Simulation summary

| crystal | symmetry | system | theory | remark | result |
|---|---|---|---|---|---|
| MnRh4NiGa2 | P4/mmm | neutral Ni vacancy, 32-atom cell | BEEF-vdW | - | density of states within about 0.4 eV of the Fermi level 0.780 states/eV per atom; spin polarisation near the Fermi level 15.56 %; net spin moment of the cell 21.31 μB; largest spin moment on one atom 3.416 μB |
| Mg₄La₂AuAg | Amm2, No. 38 | - | PET-OMAD-S (machine-learned potential) | without LO-TO splitting | highest zone-center phonon frequency 240 cm-1 |
| La2Ni2AsP | P-6m2 | (11-20) surface, 4.1 Å film | PET-OMat-S (machine-learned potential) | - | surface energy 1.2 J/m2 |
| Ga₄NP₃ | R3m, No. 160 | Si replacing P (SiP) (site 2 of 3), 1 in 12 | LC-ωPBE | - | theoretical gap between filled and empty levels 0.000 eV |
| AuHf | P4/nmm | - | r²SCAN | - | volume 19 Å³/atom |
| Sr2SiO4 | I4/mmm | - | LDA | - | mean electron effective mass 0.53 m_e |
| Ti2Au | I4/mmm | (001) surface, 16.7 Å film | HSE03 | - | work function 4.2 eV |
| Ti₆Bi₂N | - | film with its surfaces parallel to the (0001) planes, about 14 Å thick (on the ordered crystal's own axes), with As for the outermost Bi | PBEsol+DMFT | - | theoretical band gap 0.0 eV |
| Sr₂Cu₃Al₆(101̄0) surface | P6̄2m, No. 189 | 6.7 Å film | HSE | doubtful | work function 3.2 eV |
| Ba₂Pd₆SiAs | R3̄m, No. 166 | neutral Ba vacancy (VBa), 30-atom cell | r²SCAN | doubtful | density of states within about 0.4 eV of the Fermi level 0.302 states/eV per atom |
| Ga₂AlPAs₂ | C2, No. 5 | - | HSE | - | theoretical widest gap near the Fermi level 2.066 eV; theoretical gap between filled and empty levels 2.066 eV |
| HfPtS₄ | P3̄m1, No. 164 | neutral Pt vacancy (VPt), 24-atom cell, from the pure elements | HSE06+D3(BJ) | doubtful: it includes the strain energy of another functional's geometry | formation energy 4.3 eV |
| Zr2TiIn | P4/mmm | Ta substituting for Zr, 1 in 16 | GGA-PBEsol | - | substitution energy 0.6 eV |
| Sr₃LaFe₄O₁₂ | Im3̄m, No. 229 | neutral Sr vacancy (VSr), 40-atom cell | GGA-PBEsol | - | density of states within about 0.4 eV of the Fermi level 0.279 states/eV per atom; largest spin moment on one atom 2.565 μB |
| ScInGaAlN₄ | Pm, No. 6 | - | PET-MAD-S 1.6 (machine-learned potential) | - | volume 13 Å³/atom |
| Ti₂Ni | Fd3̄m, No. 227 | Hf replacing Ti (HfTi) (6-fold site), 1 in 16 | rev-vdW-DF2 | doubtful: it includes the strain energy of another functional's geometry | substitution energy 0.2 eV |
| Ti₂Ir₅Rh | I4/mmm, No. 139 | - | GGA-PBEsol | - | formation energy -0.7 eV/atom |
| Li₆NCl₃(112̄0) surface | P3̄m1, No. 164 | 5.4 Å film | GGA-PBEsol | - | electron affinity 1.6 eV |
| AuInBi | P6₃mc, No. 186 | - | r²SCAN | - | volume 27 Å³/atom |
| B₂InP₂As | Pmm2, No. 25 | - | HSE | - | theoretical band gap 0.5 eV |
| In₃Sb₂ | P3̄m1, No. 164 | - | HSE | - | theoretical band gap 0.0 eV |
| Ir14PtAl3 | Pm | close pair | r²SCAN+SOC | doubtful: it includes the strain energy of another functional's geometry | interaction energy of the pair (negative for attraction) 0.094 eV |
| In₂CuAu₃Sn₃(112̄0) surface | P3m1, No. 156 | 6.9 Å film | r²SCAN | - | surface energy 0.6 J/m2 |
| Fr₃IrF₆ | Fm3̄m, No. 225 | - | HSE | - | lattice constant a 9.766 Å; density 6.955 g/cm³; mean distance to the nearest neighbour 2.391 Å; shortest distance between two atoms 2.011 Å |
| Zr₃PtNi₂Zn₃(101̄0) surface | P6̄2m, No. 189 | 18.0 Å film | r²SCAN | - | theoretical band gap 0.0 eV |
| HfZrSnS₂Te₃Se | Cm, No. 8 | - | HSE06+D3(BJ) | - | volume 26 Å³/atom |
| Sc₅SiS₄ | I4/m, No. 87 | Al replacing Si (AlSi), 1 in 4 | r²SCAN+rVV10 | - | density of states within about 0.4 eV of the Fermi level 0.397 states/eV per atom |
| Ti3Co2Cu3 | P-62m | (10-10) surface, 11.2 Å film | GGA-PBEsol | - | surface energy 2.7 J/m2 |
| In3B2PAs4 | Imm2 | (100) surface, 7.6 Å film | PET-OMat-S (machine-learned potential) | - | surface energy 0.3 J/m2 |
| Ca₂YO₃ | C2/m, No. 12 | - | GGA-PBEsol | - | volume 13 Å³/atom |
| NbMo₃(110) surface | Fm3̄m, No. 225 | 11.2 Å film | r²SCAN+D3(BJ)-ATM | - | work function 4.5 eV |
| RhTeS₂ | R3̄m, No. 166 | - | r²SCAN+SOC | - | theoretical band gap 0.0 eV |